Calculated properties

La3SnSe3 (C2) was studied in r²SCAN with spin-orbit coupling, where its r²SCAN spin-splitting energy ΔE at the VBM equals 26 meV, its Rashba parameter at the VBM (r2SCAN) equals 0.14 eV Å, its r²SCAN VB-edge uniaxial spin fraction equals 56 %, its overall single-axis fraction of the VBM spin texture (r2SCAN) equals 56 % and its conduction-band-edge spin splitting calculated with r²SCAN equals 1 meV.
Rb2PdI5 (C2/m) was studied in r²SCAN with spin-orbit coupling, where its r²SCAN spin-splitting energy ΔE at the VBM equals 0.000 meV, its Rashba parameter at the VBM (r2SCAN) equals 0.00 eV Å, its conduction-band-edge spin splitting calculated with r²SCAN equals 0.000 meV, its Rashba parameter at the conduction band minimum (r2SCAN) equals 0.00 eV Å and its valley splitting Δv of the valence band edge at the r²SCAN level equals 0.000 meV.
Within r²SCAN with spin-orbit coupling, tetragonal LiSrN (P4_2/mmc) is found to have a r²SCAN spin-splitting energy ΔE at the VBM of 0.000 meV, a Rashba parameter at the VBM (r2SCAN) of 0.00 eV Å, a conduction-band-edge spin splitting calculated with r²SCAN of 0.000 meV, a Rashba parameter at the conduction band minimum (r2SCAN) of 0.00 eV Å and a valley splitting Δv of the valence band edge at the r²SCAN level of 0.000 meV.
Within r²SCAN with spin-orbit coupling, monoclinic CsAsS2 (Cc) is found to have a r²SCAN spin-splitting energy ΔE at the VBM of 10 meV, a conduction-band-edge spin splitting calculated with r²SCAN of 2 meV, a Rashba parameter at the conduction band minimum (r2SCAN) of 0.06 eV Å, a uniaxial spin fraction at the CB edge (r2SCAN) of 98 % and a r2SCAN overall share of conduction-band-edge spins along a single axis of 98 %.
OsAsTe (P21) was studied in r²SCAN with spin-orbit coupling, where its r²SCAN spin-splitting energy ΔE at the VBM equals 9 meV, its Rashba parameter at the VBM (r2SCAN) equals 0.14 eV Å, its r²SCAN VB-edge uniaxial spin fraction equals 86 %, its overall single-axis fraction of the VBM spin texture (r2SCAN) equals 80 % and its conduction-band-edge spin splitting calculated with r²SCAN equals 5 meV.
Within r²SCAN with spin-orbit coupling, triclinic Bi6Mg3Te2Br8 (P-1) is found to have a r²SCAN spin-splitting energy ΔE at the VBM of 0.000 meV, a Rashba parameter at the VBM (r2SCAN) of 0.00 eV Å, a conduction-band-edge spin splitting calculated with r²SCAN of 0.000 meV, a Rashba parameter at the conduction band minimum (r2SCAN) of 0.00 eV Å and a valley splitting Δv of the valence band edge at the r²SCAN level of 0.000 meV.
rhombohedral ZrI3 (R32) was studied in r²SCAN with spin-orbit coupling, where its r²SCAN spin-splitting energy ΔE at the VBM equals 8 meV, its conduction-band-edge spin splitting calculated with r²SCAN equals 18 meV and its valley splitting Δv of the valence band edge at the r²SCAN level equals 0.000 meV.
Within r²SCAN with spin-orbit coupling, IrSeBr (R-3) is found to have a r²SCAN spin-splitting energy ΔE at the VBM of 0.000 meV, a Rashba parameter at the VBM (r2SCAN) of 0.00 eV Å, a conduction-band-edge spin splitting calculated with r²SCAN of 0.000 meV, a Rashba parameter at the conduction band minimum (r2SCAN) of 0.00 eV Å and a valley splitting Δv of the valence band edge at the r²SCAN level of 0.000 meV.
Within r²SCAN with spin-orbit coupling, tetragonal K2PdI6 (I4/m) is found to have a r²SCAN spin-splitting energy ΔE at the VBM of 0.000 meV, a Rashba parameter at the VBM (r2SCAN) of 0.00 eV Å, a conduction-band-edge spin splitting calculated with r²SCAN of 0.000 meV, a Rashba parameter at the conduction band minimum (r2SCAN) of 0.00 eV Å and a valley splitting Δv of the valence band edge at the r²SCAN level of 0.000 meV.
orthorhombic Cs2CaMgBi2 (Pccm) was studied in r²SCAN with spin-orbit coupling, where its r²SCAN spin-splitting energy ΔE at the VBM equals 0.000 meV, its Rashba parameter at the VBM (r2SCAN) equals 0.00 eV Å, its conduction-band-edge spin splitting calculated with r²SCAN equals 0.000 meV, its Rashba parameter at the conduction band minimum (r2SCAN) equals 0.00 eV Å and its valley splitting Δv of the valence band edge at the r²SCAN level equals 0.000 meV.
Within r²SCAN with spin-orbit coupling, rhombohedral Cs3Au3As2 (R-3m) is found to have a r²SCAN spin-splitting energy ΔE at the VBM of 0.000 meV, a Rashba parameter at the VBM (r2SCAN) of 0.00 eV Å, a conduction-band-edge spin splitting calculated with r²SCAN of 0.000 meV, a Rashba parameter at the conduction band minimum (r2SCAN) of 0.00 eV Å and a valley splitting Δv of the valence band edge at the r²SCAN level of 0.000 meV.
Within r²SCAN with spin-orbit coupling, trigonal Rb4SnSbI3 (P3m1) is found to have a r²SCAN spin-splitting energy ΔE at the VBM of 161 meV, a conduction-band-edge spin splitting calculated with r²SCAN of 35 meV, a Rashba parameter at the conduction band minimum (r2SCAN) of 0.85 eV Å, a uniaxial spin fraction at the CB edge (r2SCAN) of 50 % and a r2SCAN overall share of conduction-band-edge spins along a single axis of 50 %.
hexagonal IrTeBr (P6_3mc) was studied in r²SCAN with spin-orbit coupling, where its r²SCAN spin-splitting energy ΔE at the VBM equals 237 meV, its conduction-band-edge spin splitting calculated with r²SCAN equals 34 meV and its valley splitting Δv of the valence band edge at the r²SCAN level equals 237 meV.
elpasolite Cs2NaLuCl6 (Fm-3m) was studied in r²SCAN with spin-orbit coupling, where its r²SCAN spin-splitting energy ΔE at the VBM equals 0.000 meV, its Rashba parameter at the VBM (r2SCAN) equals 0.00 eV Å, its conduction-band ΔSO (r2SCAN+SOC) equals 0.175 eV, its conduction-band-edge spin splitting calculated with r²SCAN equals 0.000 meV and its Rashba parameter at the conduction band minimum (r2SCAN) equals 0.00 eV Å.
rhombohedral Tl3AsS3 (R3m) was studied in r²SCAN with spin-orbit coupling, where its r²SCAN spin-splitting energy ΔE at the VBM equals 0.000 meV, its Rashba parameter at the VBM (r2SCAN) equals 0.03 eV Å, its conduction-band-edge spin splitting calculated with r²SCAN equals 5 meV, its Rashba parameter at the conduction band minimum (r2SCAN) equals 0.21 eV Å and its uniaxial spin fraction at the CB edge (r2SCAN) equals 50 %.
orthorhombic AgBiI4 (Imma) was studied in r²SCAN with spin-orbit coupling, where its r²SCAN spin-splitting energy ΔE at the VBM equals 0.000 meV, its Rashba parameter at the VBM (r2SCAN) equals 0.00 eV Å, its conduction-band-edge spin splitting calculated with r²SCAN equals 0.000 meV, its Rashba parameter at the conduction band minimum (r2SCAN) equals 0.00 eV Å and its valley splitting Δv of the valence band edge at the r²SCAN level equals 0.000 meV.